{"compound": "slab model of the orthorhombic Pca21 Hf0.5Zr0.5O2 (001) surface (free-standing, 6 cation layers)", "system": "polar axis c, Hf and Zr in alternate planes, 1×2 cell, with 2 × (OH⁻ added on the positive face and H⁺ added on the negative face), doped with 1 Si for Hf per 53 Å² cell, dopants in the middle layers", "method": "LDA on r2SCAN+rVV10 geometries", "remark": "not checked against measurements; the doped film is only metastable; sensitive to the arrangement of H; its sign can depend on which middle layer the dopants took", "change on doping in the vacuum-level step (polarization's positive face minus polarization's negative face) [eV]": 1.02}
{"compound": "slab model of the orthorhombic Pca21 HfO2 (001) surface (free-standing, 6 cation layers)", "system": "polar axis along c, 1×2 supercell (52 Å²) with 2 OH⁻ adsorbed on the positive surface and 2 H⁺ on the negative surface, 1 Ba substituting for Hf and 1 oxygen vacancy, dopants in the outermost cation layer of the negative polar surface", "method": "r2SCAN on r2SCAN+rVV10 geometries", "remark": "not checked against measurements; sensitive to the arrangement of H", "change on doping in the vacuum-level step (polarization's positive face minus polarization's negative face) [eV]": -0.57}
{"compound": "a free-standing (001) film of 6 cation layers cut from polar orthorhombic (Pca21) Hf0.5Zr0.5O2", "system": "polar axis c, Hf and Zr in alternate planes, 1×2 cell, with 2 × (OH⁻ added on the positive face and H⁺ added on the negative face), doped with 2 Gd for Hf and 1 O vacancy per 53 Å² cell, dopants in the middle layers", "method": "r2SCAN on r2SCAN+rVV10 geometries", "remark": "not checked against measurements; the doped film is only metastable; sensitive to the arrangement of H; its sign can depend on which middle layer the dopants took", "change on doping in the vacuum-level step (polarization's positive face minus polarization's negative face) [eV]": 0.20}
{"compound": "slab model of the orthorhombic Pca21 HfO2 (001) surface (free-standing, 6 cation layers)", "system": "1×2 slab, polar c axis, OH⁻ and H⁺ adsorbed on the positive and negative faces respectively (2 each), 2 Lu-for-Hf substitution and 1 O vacancy, counts per 52 Å² cell, dopants mid-slab", "method": "LDA on r2SCAN+rVV10 geometries", "remark": "not checked against measurements; sensitive to the arrangement of H; its sign can depend on which middle layer the dopants took", "change on doping in the vacuum-level step (polarization's positive face minus polarization's negative face) [eV]": -1.40}
{"compound": "slab model of the orthorhombic Pca21 HfO2 (001) surface (free-standing, 6 cation layers)", "system": "P ∥ c, 1×2 supercell of area 52 Å², 2 OH⁻/H⁺ adsorbate pairs on the +/− polar faces, 2 Nd on Hf sites plus 1 V_O, dopants in the first cation layer at the + face", "method": "r2SCAN on r2SCAN+rVV10 geometries", "remark": "not checked against measurements; sensitive to the arrangement of H", "change on doping in the vacuum-level step (polarization's positive face minus polarization's negative face) [eV]": -0.40}
{"compound": "slab model of the orthorhombic Pca21 ZrO2 (001) surface (free-standing, 6 cation layers)", "system": "polar axis c, 1×2 cell, with 2 × (OH⁻ added on the positive face and H⁺ added on the negative face), doped with 1 Al for Zr and 1 interstitial H per 53 Å² cell, dopants in the outermost cation layer at the polarization's negative face", "method": "r2SCAN+rVV10", "remark": "not checked against measurements; sensitive to the arrangement of H", "change on doping in the vacuum-level step (polarization's positive face minus polarization's negative face) [eV]": -1.42}
{"compound": "slab model of the orthorhombic Pca21 Hf0.5Zr0.5O2 (001) surface (free-standing, 6 cation layers)", "system": "polar axis c, Hf and Zr in alternate planes, 1×2 cell, with 2 × (OH⁻ added on the positive face and H⁺ added on the negative face), doped with 1 Sr for Hf and 1 O vacancy per 53 Å² cell, dopants in the outermost cation layer at the polarization's positive face", "method": "r2SCAN on r2SCAN+rVV10 geometries", "remark": "not checked against measurements; includes a lasting rearrangement of the host; sensitive to the arrangement of H", "change on doping in the vacuum-level step (polarization's positive face minus polarization's negative face) [eV]": 0.56}
{"compound": "slab model of the orthorhombic Pca21 HfO2 (001) surface (free-standing, 6 cation layers)", "system": "polar axis c, 1×2 cell, with 2 × (OH⁻ added on the positive face and H⁺ added on the negative face), doped with 1 Nb for Hf and 1 N for O per 52 Å² cell, dopants in the middle layers", "method": "PBEsol on r2SCAN+rVV10 geometries", "remark": "not checked against measurements; sensitive to the arrangement of H; its sign can depend on which middle layer the dopants took", "change on doping in the vacuum-level step (polarization's positive face minus polarization's negative face) [eV]": 0.13}
{"compound": "slab model of the orthorhombic Pca21 HfO2 (001) surface (free-standing, 6 cation layers)", "system": "polar axis c, 1×2 cell, with 2 × (OH⁻ added on the positive face and H⁺ added on the negative face), doped with 1 Ce for Hf per 52 Å² cell, dopants in the middle layers", "method": "LDA on r2SCAN+rVV10 geometries", "remark": "not checked against measurements; includes a lasting rearrangement of the host; sensitive to the arrangement of H; its sign can depend on which middle layer the dopants took", "change on doping in the vacuum-level step (polarization's positive face minus polarization's negative face) [eV]": 0.19}
{"compound": "slab model of the orthorhombic Pca21 HfO2 (001) surface (free-standing, 6 cation layers)", "system": "polar axis along c, 1×2 supercell (52 Å²) with 2 OH⁻ adsorbed on the positive surface and 2 H⁺ on the negative surface, 2 In substituting for Hf and 1 oxygen vacancy, dopants in the outermost cation layer of the negative polar surface", "method": "LDA on r2SCAN+rVV10 geometries", "remark": "not checked against measurements; sensitive to the arrangement of H", "change on doping in the vacuum-level step (polarization's positive face minus polarization's negative face) [eV]": -0.13}
{"compound": "slab model of the orthorhombic Pca21 HfO2 (001) surface (free-standing, 6 cation layers)", "system": "1 Ti_Hf per 1×2 surface cell (52 Å²) in cation layer 1 from the P+ surface, 2 × (OH⁻ on P+, H⁺ on P−) adsorbed per cell, polar axis ∥ [001]", "method": "r2SCAN on r2SCAN+rVV10 geometries", "remark": "not checked against measurements; sensitive to the arrangement of H", "change on doping in the vacuum-level step (polarization's positive face minus polarization's negative face) [eV]": -0.11}
{"compound": "slab model of the orthorhombic Pca21 HfO2 (001) surface (free-standing, 6 cation layers)", "system": "polar axis c, 1×2 cell, with 2 × (OH⁻ added on the positive face and H⁺ added on the negative face), doped with 1 La for Hf and 1 F for O per 52 Å² cell, dopants in the outermost cation layer at the polarization's negative face", "method": "r2SCAN+rVV10", "remark": "not checked against measurements; sensitive to the arrangement of H", "change on doping in the vacuum-level step (polarization's positive face minus polarization's negative face) [eV]": 0.23}
{"compound": "a free-standing (001) film of 6 cation layers cut from polar orthorhombic (Pca21) HfO2", "system": "polar axis c, 1×2 cell, with 2 × (OH⁻ added on the positive face and H⁺ added on the negative face), doped with 1 Be for Hf and 1 O vacancy per 52 Å² cell, dopants in the outermost cation layer at the polarization's negative face", "method": "PBEsol on r2SCAN+rVV10 geometries", "remark": "not checked against measurements; includes a lasting rearrangement of the host; sensitive to the arrangement of H", "change on doping in the vacuum-level step (polarization's positive face minus polarization's negative face) [eV]": -0.33}
{"compound": "slab model of the orthorhombic Pca21 HfO2 (001) surface (free-standing, 6 cation layers)", "system": "polar axis c, 1×2 cell, with 2 × (OH⁻ added on the positive face and H⁺ added on the negative face), doped with 1 Al for Hf and 1 interstitial H per 52 Å² cell, dopants in the outermost cation layer at the polarization's positive face", "method": "r2SCAN+rVV10", "remark": "not checked against measurements; sensitive to the arrangement of H", "change on doping in the vacuum-level step (polarization's positive face minus polarization's negative face) [eV]": -0.30}
{"compound": "slab model of the orthorhombic Pca21 ZrO2 (001) surface (free-standing, 6 cation layers)", "system": "1×2 slab, polar c axis, OH⁻ and H⁺ adsorbed on the positive and negative faces respectively (2 each), 1 Sr-for-Zr substitution and 1 O vacancy, counts per 53 Å² cell, dopants mid-slab", "method": "r2SCAN+rVV10", "remark": "not checked against measurements; sensitive to the arrangement of H; its sign can depend on which middle layer the dopants took", "change on doping in the vacuum-level step (polarization's positive face minus polarization's negative face) [eV]": -1.40}
{"compound": "slab model of the orthorhombic Pca21 HfO2 (001) surface (free-standing, 6 cation layers)", "system": "polar axis c, 1×2 cell, with 2 × (OH⁻ added on the positive face and H⁺ added on the negative face), doped with 1 Zr for Hf per 52 Å² cell, dopants in the middle layers", "method": "r2SCAN on r2SCAN+rVV10 geometries", "remark": "not checked against measurements; sensitive to the arrangement of H; its sign can depend on which middle layer the dopants took", "change on doping in the vacuum-level step (polarization's positive face minus polarization's negative face) [eV]": 0.01}
{"compound": "slab model of the orthorhombic Pca21 HfO2 (001) surface (free-standing, 6 cation layers)", "system": "1×2 slab, polar c axis, OH⁻ and H⁺ adsorbed on the positive and negative faces respectively (2 each), 1 Mg-for-Hf substitution and 1 O vacancy, counts per 52 Å² cell, dopants mid-slab", "method": "r2SCAN on r2SCAN+rVV10 geometries", "remark": "not checked against measurements; the doped film is only metastable; sensitive to the arrangement of H; its sign can depend on which middle layer the dopants took", "change on doping in the vacuum-level step (polarization's positive face minus polarization's negative face) [eV]": -0.02}
{"compound": "a free-standing (001) film of 6 cation layers cut from polar orthorhombic (Pca21) HfO2", "system": "polar axis c, 1×2 cell, with 2 × (OH⁻ added on the positive face and H⁺ added on the negative face), doped with 1 Y for Hf and 1 interstitial H per 52 Å² cell, dopants in the middle layers", "method": "PBEsol on r2SCAN+rVV10 geometries", "remark": "not checked against measurements; includes a lasting rearrangement of the host; sensitive to the arrangement of H; its sign can depend on which middle layer the dopants took", "change on doping in the vacuum-level step (polarization's positive face minus polarization's negative face) [eV]": -0.18}
{"compound": "a free-standing (100) film of 6 cation layers cut from polar orthorhombic (Pca21) Hf0.5Zr0.5O2", "system": "polar axis c, Hf and Zr in alternate planes, 1×2 cell, bare, doped with 1 La for Hf and 1 interstitial H per 51 Å² cell, dopants in the middle layers", "method": "r2SCAN on r2SCAN+rVV10 geometries", "remark": "not checked against measurements; its sign can depend on which middle layer the dopants took", "change on doping in the vacuum-level step (face with the higher vacuum level before doping minus face with the lower vacuum level before doping) [eV]": -0.19}
{"compound": "a free-standing (001) film of 6 cation layers cut from polar orthorhombic (Pca21) HfO2", "system": "polar axis c, 1×2 cell, with 2 × (OH⁻ added on the positive face and H⁺ added on the negative face), doped with 1 N for O and 1 F for O per 52 Å² cell, dopants in the outermost cation layer at the polarization's negative face", "method": "PBEsol on r2SCAN+rVV10 geometries", "remark": "not checked against measurements; sensitive to the arrangement of H", "change on doping in the vacuum-level step (polarization's positive face minus polarization's negative face) [eV]": -0.89}
{"compound": "slab model of the orthorhombic Pca21 HfO2 (001) surface (free-standing, 6 cation layers)", "system": "polar axis along c, 1×2 supercell (52 Å²) with 2 OH⁻ adsorbed on the positive surface and 2 H⁺ on the negative surface, 1 Ca substituting for Hf and 1 oxygen vacancy, dopants in the outermost cation layer of the negative polar surface", "method": "LDA on r2SCAN+rVV10 geometries", "remark": "not checked against measurements; sensitive to the arrangement of H", "change on doping in the vacuum-level step (polarization's positive face minus polarization's negative face) [eV]": 0.05}
{"compound": "slab model of the orthorhombic Pca21 HfO2 (001) surface (free-standing, 6 cation layers)", "system": "polar axis along c, 1×2 supercell (52 Å²) with 2 OH⁻ adsorbed on the positive surface and 2 H⁺ on the negative surface, 2 Sc substituting for Hf and 1 oxygen vacancy, dopants in the outermost cation layer of the negative polar surface", "method": "r2SCAN on r2SCAN+rVV10 geometries", "remark": "not checked against measurements; sensitive to the arrangement of H", "change on doping in the vacuum-level step (polarization's positive face minus polarization's negative face) [eV]": 0.03}
{"compound": "slab model of the orthorhombic Pca21 ZrO2 (001) surface (free-standing, 6 cation layers)", "system": "polar c axis, 1×2 cell, 2 OH⁻ on the P+ face, 2 H⁺ on the P− face and 1 Si_Zr per 53 Å², Si in the P− surface cation layer", "method": "PBEsol on r2SCAN+rVV10 geometries", "remark": "not checked against measurements; sensitive to the arrangement of H", "change on doping in the vacuum-level step (polarization's positive face minus polarization's negative face) [eV]": -0.94}
{"compound": "slab model of the orthorhombic Pca21 Hf0.5Zr0.5O2 (001) surface (free-standing, 6 cation layers)", "system": "polar axis c, Hf and Zr in alternate planes, 1×2 cell, with 2 × (OH⁻ added on the positive face and H⁺ added on the negative face), doped with 2 Y for Hf and 1 O vacancy per 53 Å² cell, dopants in the outermost cation layer at the polarization's positive face", "method": "r2SCAN+rVV10", "remark": "not checked against measurements; includes a lasting rearrangement of the host; sensitive to the arrangement of H", "change on doping in the vacuum-level step (polarization's positive face minus polarization's negative face) [eV]": 0.13}